Al2 S1 Se1, sheet; PBE; E$_{vac}$ − E$_{VBM}$: 6.03 eV